According to PET-OMat-S (machine-learned potential), GeSi3 (P-4m2) (-1.5% biaxial strain in the (001) plane) has a lowest zone-center optical phonon frequency (negative if imaginary) of 126.6 1/cm.
According to PBEsol+D3, GaIn$_{3}$As$_{2}$Sb$_{2}$ (P-4m2) has a lowest zone-center optical phonon frequency (negative if imaginary) of 40.29 1/cm.
At the DFT-PBEsol level, TiC$_{2}$O$_{6}$ (C2) shows a lowest zone-center optical phonon frequency (negative if imaginary) of 104.2 1/cm and an average ε$_{∞}$ of 4.060.
According to DFT-PBE, 2H-gallium(III) antimonide has a lowest zone-center optical phonon frequency (negative if imaginary) of 38.80 1/cm.
At the rev-vdW-DF2 level, niobium(IV) selenide (R-3m) shows a lowest zone-center optical phonon frequency (negative if imaginary) of 142.5 1/cm.
According to PET-MAD-S 1.6 (machine-learned potential), a two-dimensional structure of TaAsCl (+0.8% uniaxial strain along the shortest lattice vector) has a lowest zone-center optical phonon frequency (negative if imaginary) of 133.5 1/cm.
At the DFT-PBEsol level, BiMgInH$_{6}$ (P3m1) shows a lowest zone-center optical phonon frequency (negative if imaginary) of 57.33 1/cm.
At the SevenNet-l3i5+D3(BJ) (machine-learned potential) level, BaZrSn2O7 (Imma) shows a lowest zone-center optical phonon frequency (negative if imaginary) of -161.5 1/cm.
According to DFT-r2SCAN, AlLaCaO$_{4}$ (I4mm) has a lowest zone-center optical phonon frequency (negative if imaginary) of 140.5 1/cm.
According to DFT-PBEsol, ZrRb$_{4}$Se$_{4}$ (P-43m) has a lowest zone-center optical phonon frequency (negative if imaginary) of 27.07 1/cm.
At the DFT-PBEsol level, a two-dimensional structure of MoSSe shows a lowest zone-center optical phonon frequency (negative if imaginary) of 206.4 1/cm.
According to rigid-ion Morse (force field), TiSiO4 (Cmmm) (-2.25% biaxial strain in the (010) plane, other dimensions held) has a lowest zone-center optical phonon frequency (negative if imaginary) of 158.7 1/cm.
According to DFT-PBEsol, ScYN$_{2}$ (P4/mmm) has a lowest zone-center optical phonon frequency (negative if imaginary) of -135.5 1/cm.
According to DFT-PBEsol, diindium pentatelluride (I4/m) has a lowest zone-center optical phonon frequency (negative if imaginary) of 39.68 1/cm.
According to PET-OMat-S (machine-learned potential), NbTaCN (P-6) has a lowest zone-center optical phonon frequency (negative if imaginary) of 138.9 1/cm.
At the DFT-PBEsol level, K3Ta2NbO9 (P4/mmm) (+4.5% shear strain between [100] and [001]) shows a lowest zone-center optical phonon frequency (negative if imaginary) of -170.5 1/cm.
According to PET-MAD-S 1.6 (machine-learned potential), Ag$_{4}$MgSb$_{2}$ (R-3m) has a lowest zone-center optical phonon frequency (negative if imaginary) of 34.26 1/cm.
According to GFN1-xTB (tight binding), γ-cuprous bromide (under uniaxial strain of +1.6% in the [110] direction, other dimensions fixed) has a lowest zone-center optical phonon frequency (negative if imaginary) of 162.5 1/cm.
At the PET-OMat-S (machine-learned potential) level, SnSi$_{9}$C$_{2}$ (Cm) shows a lowest zone-center optical phonon frequency (negative if imaginary) of 67.82 1/cm.
According to PBE+D3(BJ), Zr$_{3}$HfSe$_{8}$ (P-3m1) (-0.8% (0001) biaxial strain) has a lowest zone-center optical phonon frequency (negative if imaginary) of 58.56 1/cm.
At the PBE+D3(BJ)-ATM level, gallium orthophosphate (I-4) shows a lowest zone-center optical phonon frequency (negative if imaginary) of 138.8 1/cm.
According to DFT (LDA), tellurium-I (pressurized to 0.5 GPa) has a lowest zone-center optical phonon frequency (negative if imaginary) of 79.52 1/cm.
At the PET-OMat-S (machine-learned potential) level, ScKSTe (R3m) shows a lowest zone-center optical phonon frequency (negative if imaginary) of 93.68 1/cm.
At the PET-MAD-S 1.6 (machine-learned potential) level, a two-dimensional structure of ZnPbTe$_{2}$ (in-plane strain: +0.5%, biaxial) shows a lowest zone-center optical phonon frequency (negative if imaginary) of 22.22 1/cm.